First-principles data

Compound, Space group, Method, DMC cohesive energy [eV per atom]
h-LiBH4, -, diffusion Monte Carlo on cohesion (with LDA's fixed nodes), 3.19
LiSi2N3, "Cmc2_1, orthorhombic", diffusion Monte Carlo on cohesion (with LDA's fixed nodes), 5.62
RbK2(CO3)F, "C2, monoclinic", diffusion Monte Carlo on cohesion (with LDA's fixed nodes), 4.55
Ba3Zr2S7, I4/mmm, diffusion Monte Carlo on cohesion (with LDA's fixed nodes), 5.33